Simulation summary

hydroxylated α-Al2O3(0001) termination with 15.3 μ-OH/nm², F atom (in F5Mo; bonded to Mo; accepting an H bond from O; one of 4 alike) of the adsorbed product of the step O-H* + MoF6 → O-MoF5* + HF, coverage 0.73 per nm² by HSE06 ΔSCF on r²SCAN+rVV10 geometries (remark: not checked against measurements; the product may have lower forms; less sure, as electrons probably drifted into a level that the hole pulls down) -> F 1s CLS vs. Mo-bonded F in gas-phase MoF6 -3.30 eV
amorphous SiO2 with a surface OH density of 4.1 nm⁻², F atom (in BF2; bonded to B; one of 2 alike) of reacted BF3 (split into BF2 (on O) and F (on Si)), coverage 0.69 per nm² by HSE06 ΔSCF on r²SCAN+rVV10 geometries (remark: not checked against measurements; one small patch, and a learned potential made the glass; the surface is metastable, as it has a lower form; other products may be lower) -> F 1s CLS vs. B-bonded F in gas-phase BF3 -1.69 eV
2×1-reconstructed Si(100) slab with both atoms of every dimer singly H-terminated, F atom (bonded to Si of the surface; one of 2 alike) of reacted NF3 (split into FN (on Si) and 2 × F (on Si)), coverage 0.85 per nm² by r²SCAN ΔSCF on r²SCAN+rVV10 geometries (remark: not checked against measurements; other products may be lower) -> F 1s CLS vs. N-bonded F in gas-phase NF3 -3.84 eV, F 1s XPS shift due to initial-state effects, relative to N-bound F in NF3 vapor -2.30 eV, final-state contribution to the F 1s core-level shift relative to F bonded to N in gas-phase NF3 -1.54 eV
Ru(0001), with a quarter layer of O in hcp hollows (2×2), F atom (bonded to Ru of the surface) of adsorbed atomic F, coverage 0.99 per nm² by PBEsol ΔSCF on r²SCAN+rVV10 geometries (remark: not checked against measurements) -> ΔBE(F 1s) vs. F bonded to H in HF(g) (adsorbate-free surface work function Φ added) -6.84 eV
hydroxylated m-HfO2(-111) with terminal and bridging OH coverages of 2.3 and 2.3 nm⁻², F atom (bonded to C, and to Hf of the surface) of intact adsorbed CF4, coverage 0.76 per nm² by PBEsol ΔSCF on r²SCAN+rVV10 geometries (remark: not checked against measurements) -> F 1s CLS vs. C-bonded F in gas-phase CF4 -1.07 eV